{"formula": "O vacancy near the a-Al2O3/c-In2O3(001) (bixbyite) interface", "case": "3-coordinated site (all Al) in amorphous Al2O3, 3.1 Å away from interface 2", "xc": "HSE06 hybrid DFT", "remark": "one site in one model; one charge is only metastable; this method missed its lab check", "EV-referenced ε(+1/0) of bixbyite In2O3 [eV]": 3.33, "transition level below conduction band of bixbyite In2O3 (+1/0) [eV]": -0.72, "(+1/0) charge transition level above the VBM of amorphous Al2O3 [eV]": 2.99, "thermodynamic transition level (+1/0), energy below the conduction band minimum of amorphous Al2O3 [eV]": 2.45}